Computed values

According to HSE06, Zn on Hf's site near the interface of amorphous HfO2 on amorphous In3GaZn2O8 (1.7 Å into the amorphous HfO2 from interface 2, at a site bonded to 6 O) (remark: one site in one model; a metastable level; not converged with the cell's size; this method missed its lab check) has a (-1/-2) charge transition level above the a-In3GaZn2O8 VBM of 1.38 eV, a trap depth below the conduction band of amorphous In3GaZn2O8, -1/-2 transition of 0.88 eV, a (-1/-2) charge transition level above the a-HfO2 VBM of 1.33 eV and a trap depth below the conduction band of amorphous HfO2, -1/-2 transition of 4.22 eV.